Computed values

formula & symmetry & theory & remark & result \\
\hline
Nb3B2 & P4/mbm & optB88-vdW & - & mean density of states in a window of roughly ±0.4 eV centred on E_F 0.313 states/eV per atom \\
rhombohedral Hf₃La₄O₁₂ & No. 148 & PBEsol & doubtful & harmonic average of the effective mass of holes over crystal directions 1.123 m_0 \\